{"formula": "Pm-3m RuAl(110) on P6/mmm TaB2(10-11)", "xc": "r2SCAN+rVV10", "ideal work of separation (W_sep) [J/m^2]": 4.21, "minimum distance across the interface d_min [Å]": 2.12, "contact potential difference V_CPD [eV]": 0.282}
{"formula": "Fe3Os/a-Al2O3", "xc": "r2SCAN", "remark": "a learned potential made the glass", "vacuum work function of the electrode cleaved from the insulator [eV]": 4.17, "work of separation with slabs frozen at the interface geometry [J/m^2]": 1.90}
{"formula": "rhombohedral LiCoO2(10-14) deposited on monoclinic InGa3N4(010) [wurtzite (11-20)]", "xc": "r2SCAN+rVV10", "ideal work of separation (W_sep) [J/m^2]": 1.31, "minimum distance across the interface d_min [Å]": 1.93, "interface dipole Δ [eV]": -0.308}
{"formula": "Fm-3m CaO(100) on Fm-3m Li2O(111)", "xc": "r2SCAN+rVV10", "ideal work of separation (W_sep) [J/m^2]": 0.526, "minimum distance across the interface d_min [Å]": 1.98, "interface dipole Δ [eV]": 0.306}
{"formula": "orthorhombic TiGe2(010) deposited on orthorhombic Cu3Al(100)", "xc": "r2SCAN+rVV10", "ideal work of separation (W_sep) [J/m^2]": 2.40, "minimum distance across the interface d_min [Å]": 2.34, "contact potential difference V_CPD [eV]": -0.279}
{"formula": "cubic Cu(111) deposited on rhombohedral BiI3(0001)", "xc": "r2SCAN+rVV10", "remark": "this method failed a lab check: work of separation", "ideal work of separation (W_sep) [J/m^2]": 0.545}
{"formula": "Nb2CS2–monolayer GaSe interface", "xc": "r2SCAN+rVV10", "unrelaxed interfacial cleavage energy [J/m^2]": 0.267, "interlayer spacing at the contact [Å]": 3.38, "work function Φ of the contact [eV]": 5.79, "vacuum level with the sheet relative to that without it [eV]": -0.291}
{"formula": "cubic NdTe(100) deposited on cubic TaN(100), coincidence cell 2", "xc": "r2SCAN+rVV10", "ideal work of separation (W_sep) [J/m^2]": 0.999, "minimum distance across the interface d_min [Å]": 2.40, "contact potential difference V_CPD [eV]": 0.279}
{"formula": "P63/mmc Zr2N2S(0001) on P63/mmc YCuO2(11-20)", "xc": "r2SCAN+rVV10", "ideal work of separation (W_sep) [J/m^2]": 1.48, "minimum distance across the interface d_min [Å]": 2.13, "interface dipole Δ [eV]": 2.02}
{"formula": "a-Si0.7Y0.3O1.59N0.18 on a GaN substrate", "xc": "r2SCAN", "remark": "a learned potential made the glass", "insulator mass density ρ [g/cm3]": 3.20, "optical dielectric constant of the insulator": 2.75}
{"formula": "Zn0.75Mg0.25Se/Ge on Ge(110)", "xc": "HSE06+SOC", "VBM of Zn0.75Mg0.25Se relative to Ge [eV]": -1.71, "computed Eg(Zn0.75Mg0.25Se) [eV]": 2.55, "computed Eg(Ge) [eV]": 0.716}
{"formula": "hexagonal Pm(0001) deposited on orthorhombic TiSi(001)", "xc": "r2SCAN+rVV10", "ideal work of separation (W_sep) [J/m^2]": 2.98, "minimum distance across the interface d_min [Å]": 2.92, "contact potential difference V_CPD [eV]": -0.643}
{"formula": "rhombohedral MgTiO3(01-12)/rhombohedral SnSb2Te4(0001) heterointerface, coincidence cell 2", "xc": "r2SCAN+rVV10 with HSE06 band edges", "VBM of MgTiO3 relative to SnSb2Te4 [eV]": -2.70, "CBM of MgTiO3 relative to SnSb2Te4 [eV]": 2.35}
{"formula": "hexagonal NbGe2(10-10) deposited on cubic Au(111), coincidence cell 2", "xc": "r2SCAN+rVV10", "ideal work of separation (W_sep) [J/m^2]": 2.31, "minimum distance across the interface d_min [Å]": 2.53, "contact potential difference V_CPD [eV]": -1.39}
{"formula": "cubic MgS(100) deposited on triclinic HfZrO4(001) [baddeleyite (001)]", "xc": "r2SCAN+rVV10", "ideal work of separation (W_sep) [J/m^2]": 1.76, "minimum distance across the interface d_min [Å]": 1.96, "interface dipole Δ [eV]": -0.558}
{"formula": "orthorhombic Ca2Sn(100) deposited on monoclinic ZnSiO3(110), coincidence cell 2", "xc": "r2SCAN+rVV10", "ideal work of separation (W_sep) [J/m^2]": 1.53, "minimum distance across the interface d_min [Å]": 2.12, "interface dipole Δ [eV]": -1.60}
{"formula": "Cmmm BiTi8O7(010) on Fm-3m TaN(100)", "xc": "r2SCAN+rVV10", "ideal work of separation (W_sep) [J/m^2]": 2.41, "minimum distance across the interface d_min [Å]": 2.08, "contact potential difference V_CPD [eV]": 0.0310}
{"formula": "Pt(111) on top of BaO-terminated BaSnO3(001)", "xc": "r2SCAN+rVV10", "metal–substrate distance [Å]": 2.51}
{"formula": "tetragonal Ni3P(110) deposited on cubic VN(100)", "xc": "r2SCAN+rVV10", "ideal work of separation (W_sep) [J/m^2]": 1.69, "minimum distance across the interface d_min [Å]": 1.93, "contact potential difference V_CPD [eV]": 1.16}
{"formula": "tetragonal SnF4(001)/hexagonal LaSeF(10-10) heterointerface", "xc": "r2SCAN+rVV10 with HSE06 band edges", "VBM of SnF4 relative to LaSeF [eV]": -5.10, "CBM of SnF4 relative to LaSeF [eV]": -2.00}
{"formula": "monoclinic Pb2O3(10-1) deposited on orthorhombic LaInO3(100)", "xc": "r2SCAN+rVV10", "ideal work of separation (W_sep) [J/m^2]": 1.86, "minimum distance across the interface d_min [Å]": 2.15, "interface dipole Δ [eV]": 0.203}
{"formula": "AlGa6La2", "sg": "P-3m1", "xc": "r2SCAN", "remark": "the crystal is unstable", "energy released on reaction with solid magnesium [eV per Mg atom]": 0.96}
{"formula": "Zn(0001) on top of Ta2O5(110)", "xc": "r2SCAN+rVV10", "metal–substrate distance [Å]": 2.30}
{"formula": "hexagonal ZnO(11-20) deposited on tetragonal CaGeN2(001)", "xc": "r2SCAN+rVV10", "ideal work of separation (W_sep) [J/m^2]": 2.68, "minimum distance across the interface d_min [Å]": 1.87, "interface dipole Δ [eV]": 1.71}
{"formula": "Fd-3m Co3O4(110) on F-43m InP(110)", "xc": "r2SCAN+rVV10", "ideal work of separation (W_sep) [J/m^2]": 1.46, "minimum distance across the interface d_min [Å]": 1.65, "interface dipole Δ [eV]": 0.508}
{"formula": "cubic FeRh(110) deposited on cubic Au(100), coincidence cell 2", "xc": "r2SCAN+rVV10", "ideal work of separation (W_sep) [J/m^2]": 3.20, "minimum distance across the interface d_min [Å]": 2.67, "contact potential difference V_CPD [eV]": -0.280}
{"formula": "V3Si/Ge(110) metal-semiconductor junction", "xc": "r2SCAN with HSE06 band edges", "barrier height ΦBn [eV]": 0.561, "barrier height ΦBp [eV]": 0.0915}
{"formula": "tetragonal InGaSb2(100) [zincblende (110)] deposited on orthorhombic La3TaO7(001)", "xc": "r2SCAN+rVV10", "ideal work of separation (W_sep) [J/m^2]": 0.584, "minimum distance across the interface d_min [Å]": 2.16, "interface dipole Δ [eV]": 1.70}
{"formula": "monoclinic MnPS3(001)/orthorhombic KCuO2(110) heterointerface", "xc": "r2SCAN+rVV10 with HSE06 band edges", "VBM of MnPS3 relative to KCuO2 [eV]": -1.11, "CBM of MnPS3 relative to KCuO2 [eV]": -1.06}
{"formula": "LaAl0.75Lu0.25O3/LaGaO3 interface grown on SrTiO3(001)", "xc": "a dielectric-dependent hybrid+SOC", "VBM of LaAl0.75Lu0.25O3 relative to LaGaO3 [eV]": 0.328, "computed Eg(LaAl0.75Lu0.25O3) [eV]": 6.04, "computed Eg(LaGaO3) [eV]": 5.78}
{"formula": "cubic BN(110) deposited on orthorhombic CaBr2(110)", "xc": "r2SCAN+rVV10", "ideal work of separation (W_sep) [J/m^2]": 0.188, "minimum distance across the interface d_min [Å]": 2.91, "interface dipole Δ [eV]": -0.000484}
{"formula": "orthorhombic PdSi(011) deposited on orthorhombic SrGa2Te4(010)", "xc": "r2SCAN+rVV10", "minimum distance across the interface d_min [Å]": 2.62, "interface dipole Δ [eV]": 1.56}